crystal; symmetry; system; method; remark; result
NaGeP(10-10) surface; P63mc, no. 186; 12.5 Å film; r2SCAN; -; ionization energy 3.82 eV
Ti2MnTe6; C2/m, no. 12; nanosheet, 1 layer; LDA; doubtful: it includes the strain energy of another functional's geometry; energy of formation -0.45 eV/atom
Y3PdAl3Si2; -; (10-10) film, about 12 Å thick (on the ordered crystal's own axes), with Lu for the outermost Y; r2SCAN; -; work function 3.18 eV
RuCuAl4; -; (100)-oriented film, about 12 Å thick, with Ni for the outermost Al; HSE06; -; density of states within about 0.2 eV of the Fermi level 0.352 states/eV per atom